Y2RhGa [No. 225] by r²SCAN => shear modulus 33 GPa, Young's modulus 88 GPa
Ta7Ru6B8 [No. 175] by r2SCAN+rVV10 => shear modulus 173 GPa, Young's modulus 439 GPa